Calculated properties

[DFT-r2SCAN] Cu2YGe2 [I4/mmm]: formation energy per atom = -0.55 eV atom⁻¹
[DFT-r2SCAN] Al24WTi7 [P4/mmm]: formation energy per atom = -0.41 eV atom⁻¹
[DFT-HSE06] LiBS2 [I-42d]: formation energy per atom = -0.89 eV atom⁻¹
[DFT-r2SCAN] Fe6Ga2Al [P-3m1]: formation energy per atom = -0.16 eV atom⁻¹
[r2SCAN+rVV10] Ba5P3O12F [P63/m]: formation energy per atom = -3.28 eV atom⁻¹
[DFT-r2SCAN] Y16C28O [P1], without spin polarization: formation energy per atom = -0.53 eV atom⁻¹
[r2SCAN+rVV10] AlCdSbTe [Pmn21]: formation energy per atom = -0.37 eV atom⁻¹
[r2SCAN+rVV10] Ga2SrSe4 [Cccm]: formation energy per atom = -1.23 eV atom⁻¹
[DFT-r2SCAN] Zr3Sc5N8 [R-3m]: formation energy per atom = -2.13 eV atom⁻¹
[r2SCAN+U] CrRbF4 [Pbcm]: formation energy per atom = -3.10 eV atom⁻¹
[DFT-r2SCAN] Mo4Ca7O19 [C2/m]: formation energy per atom = -2.75 eV atom⁻¹
[DFT-r2SCAN] CrSi31O64 [C2]: formation energy per atom = -2.98 eV atom⁻¹
[optB88-vdW] Cu3Sn [Pmmn]: formation energy per atom = 0.03 eV atom⁻¹; vs measured: formation enthalpy = -32.8 kJ/mol, or -0.085 eV/atom (orthorhombic Cu3Ti type)
[DFT-HSE06] K3NbO8 [I-42m]: formation energy per atom = -1.41 eV atom⁻¹
[r2SCAN+rVV10] HfMgCl6 [P-31c]: formation energy per atom = -2.21 eV atom⁻¹
[r2SCAN+rVV10] In2Ba5O2 [Amm2], without spin polarization: formation energy per atom = -1.42 eV atom⁻¹
[DFT-r2SCAN] MgSc2N [R-3m], without spin polarization: formation energy per atom = -1.08 eV atom⁻¹
[DFT-HSE06] NiPbIO6 [P312]: formation energy per atom = -0.68 eV atom⁻¹
[DFT-r2SCAN] VCo2B4 [Immm]: formation energy per atom = -0.51 eV atom⁻¹
[r2SCAN+rVV10] ZrCl3 [C2/m]: formation energy per atom = -2.11 eV atom⁻¹; vs measured: ZrCl3 (phase not stated): formation enthalpy = -179 kcal/mol (single crystal, 298.15 K)
[DFT-HSE06] Na2SiO3 [Cmc21]: formation energy per atom = -2.43 eV atom⁻¹; vs measured: formation enthalpy = -1526 kJ/mol (298 K)
[DFT-r2SCAN] Rh7Fe [P4332]: formation energy per atom = -0.04 eV atom⁻¹
[r2SCAN+U] Ag2CaO4 [I41/a]: formation energy per atom = -1.20 eV atom⁻¹
[r2SCAN+rVV10] Y6Bi5Te [C2/m]: formation energy per atom = -1.23 eV atom⁻¹
[DFT-r2SCAN] BaLa2CoO5 [P4/mbm]: formation energy per atom = -2.92 eV atom⁻¹
[DFT-r2SCAN] LaFeRhSi2 [P4/nmm]: formation energy per atom = -0.81 eV atom⁻¹
[DFT-r2SCAN] BaO2·8H2O [C2/c]: formation energy per atom = -1.17 eV atom⁻¹; vs measured: BaO2(H2O)8 (phase not stated): formation enthalpy = -3010 kJ/mol (298.15 K)
[DFT-r2SCAN] ordered Hf1.5Zr0.5C [R-3m]: formation energy per atom = -0.76 eV atom⁻¹
[DFT-r2SCAN] Na4TeO5 [P-1]: formation energy per atom = -1.70 eV atom⁻¹
[DFT-r2SCAN] Y2Ge2O7 [P21/c]: formation energy per atom = -2.79 eV atom⁻¹
[DFT-PBEsol] Y3Te2Se [C2/m]: formation energy per atom = -1.55 eV atom⁻¹
[DFT-PBEsol] Ag32CrSc31 [Im-3m]: formation energy per atom = -0.28 eV atom⁻¹